Calculated properties

Crystal; Case; Theory; Remark; Result
Hf(OMe)4 adsorbed on α-cristobalite SiO2(101) with 2.4 OSiMe3 and 2.4 OH per nm²; associative (non-dissociative) adsorption at 0.61 nm⁻²; r2SCAN+rVV10; one of several forms of this termination; "length of the shortest O-H···O H-bond, measured from the surface H atom to the acceptor 1.81 Å; largest change in d(Hf–O) from the free to the adsorbed molecule 0.054 Å; largest change in d(C–O) from the free to the adsorbed molecule 0.021 Å"
1,2,4-triazole adsorbed on amorphous Si3N4 with 4.3 NH2 and 4.3 NH per nm²; coverage 0.86 per nm², intact; r2SCAN+rVV10; "one small patch, and a learned potential made the glass; the surface is metastable, as it has a lower form"; "minimum H···N distance of the N–H···N hydrogen bonds donated by the adsorbate 1.88 Å; largest change in d(N–H) from the free to the adsorbed molecule 0.033 Å; largest change in d(C–N) from the free to the adsorbed molecule -0.012 Å; largest change in d(C–H) from the free to the adsorbed molecule -0.003 Å"